Simulation summary

Task: estimate the PET-OMat-S+D3(BJ) (machine-learned potential) result for Mg3Se2Te (space group I-4m2).
Answer: bulk modulus B0 45 GPa

Q: What does DFT (r2SCAN) give for Cr₃Ta₄ (space group P6/mmm, No. 191) (+1.2% uniaxial deformation along [0001]) (remark: without LO-TO splitting)?
A: The highest-frequency Γ mode without LO–TO splitting is 306 cm^-1.